Simulation summary

GdV2O4 (I41/amd) by DFT (r2SCAN) → formation energy -2.92 eV per atom
Ag2GeTe2Se (Cc) by DFT (r2SCAN) → formation energy -0.13 eV per atom
Ba<sub>3</sub>WO<sub>6</sub> (#225) by DFT (r2SCAN) → formation energy -2.83 eV per atom
Pt<sub>2</sub>AuZn<sub>4</sub> (#65) by DFT (r2SCAN) → formation energy -0.46 eV per atom
Fe12O13 (P-1) by r2SCAN+U → formation energy -1.46 eV per atom
ZnAl<sub>4</sub>As<sub>4</sub>S (#160) by DFT (r2SCAN) → formation energy -0.69 eV per atom
RbC3O3 (C2/m) by r2SCAN+rVV10 → formation energy -1.04 eV per atom
Nb6PtGe (Pm-3) by r2SCAN+rVV10 → formation energy -0.38 eV per atom
stannite-type CZGS by r2SCANh → formation energy -0.60 eV per atom
La<sub>4</sub>CoIn (#12) by r2SCAN+rVV10 → formation energy -0.26 eV per atom
La2Sc2O (P4/mmm) by DFT (r2SCAN) → formation energy -1.27 eV per atom
Tm<sub>4</sub>Os<sub>7</sub>Ge<sub>6</sub> (#229) by DFT (r2SCAN) → formation energy -0.50 eV per atom
YRh<sub>2</sub>Si (#225) by DFT (r2SCAN) → formation energy -0.73 eV per atom
Ba<sub>2</sub>TeF<sub>2</sub> (#139) by DFT (r2SCAN) → formation energy -3.36 eV per atom
In<sub>2</sub>S<sub>3</sub> (#167) by r2SCAN+rVV10 → formation energy -0.77 eV per atom; vs observed: In2S3 (I41/amd): formation enthalpy = -356 kJ/mol, or -0.738 eV/atom
Mg<sub>3</sub>Ru<sub>2</sub>O<sub>9</sub> (#2) by DFT (r2SCAN) → formation energy -1.70 eV per atom